Simulation summary

intermetallic FeRh4ZnCd2 (space group P4/mmm), at the lattice parameters of FeRh4ZnIn2
functional: PBEsol+DMFT
calculated band gap Eg: 0.0 eV

LiAlO2 (lithium metaaluminate) (space group Cm)
functional: HSE06 hybrid DFT
total energy with respect to the I-42d-ordered phase: 103.7 meV/atom

intermetallic TaMo7 (space group P4/mmm), under uniaxial strain of -0.8% in the [110] direction
functional: DFT (PBEsol)
E_strained − E_unstrained: 1.297 meV/atom
uniaxial stress (tension positive): -3.243 GPa

lead magnesium sulfide (Pb4MgS5) (space group I4)
functional: r2SCAN meta-GGA
average volume per atom: 25 Å³/atom